| Compound | Symmetry | Method | ρλ along the worst axis [×10⁻¹⁶ Ω m²] | Degree of transport spin polarisation [%] |
|---|---|---|---|---|
| monoclinic MnCu5Zn8 | C2 | DFT-r2SCAN | 17.0 | 17 |